Computed values

Ga2I3(100) slab (space group P2_1/c), 12.8 Å thick film; HSE06; ionization energy: 6.06 eV
CdInBr3(010) slab (space group Pnma), 8.1 Å thick film; HISS; ionization energy: 6.67 eV